[HSE06@PBE] La₃YO₆ (R3̄), -3% biaxial strain in the (0001) plane, other dimensions held: theoretical energy gap = 5.67 eV
[mBJ] ordered Cd₀.₅Hg₀.₅S (R3m): theoretical energy gap = 1.40 eV
[HSE06@PBE] SnSi5C6 (P3m1): theoretical energy gap = 1.55 eV
[r2SCAN meta-GGA] NiC₃P₄ (I4̄2m), at 4 GPa: theoretical energy gap = 0.00 eV
[HSE06 hybrid DFT] YAl₃N₄ (Pm3̄m): theoretical energy gap = 2.95 eV
[r2SCAN+D3(BJ)] Bi2Te3-type In2Te3 (R-3m): theoretical energy gap = 0.00 eV; vs observed: In2Te3 (sphalerite, F-43m): band gap 1.04 eV
[DFT-LDA] brookite TiO2 (Pbca): theoretical energy gap = 2.21 eV; vs observed: band gap 3.2 eV (brookite)
[r2SCAN meta-GGA] TiZn₂ (P6₃/mmc), on the lattice of TiMn2: theoretical energy gap = 0.00 eV
[DFT (PBE)] Ru₇Co (P4/mmm), +0.8% uniaxial strain along [001]: theoretical energy gap = 0.00 eV
[DFT (PBEsol)] Li₈GeO₆ (P6₃cm): theoretical energy gap = 3.61 eV
[HSE06@PBE] CsAgO (I4/mmm), at 2 GPa: theoretical energy gap = 2.83 eV
[HSE06 hybrid DFT] Sc₂Ge₂Se₅ (P3̄m1): theoretical energy gap = 1.20 eV
[GW (G₀W₀@PBE)] ordered Mg₀.₅Zn₀.₅O (P3m1): theoretical energy gap = 3.41 eV; vs observed: Mg0.5Zn0.5O (alloy): band gap 4.5 eV (film)
[DFT (PBEsol)] pyrophanite (manganese metatitanate) (R3̄), +2% uniaxial strain along [0001], other dimensions held: theoretical energy gap = 1.20 eV
[PBE0@PBE] InGa₂Al₃P₆ (Pm): theoretical energy gap = 2.86 eV
[DFT-LDA] CdHgZn₂Se₄ (P3m1), on the lattice of CdHgZn2S4: theoretical energy gap = 0.46 eV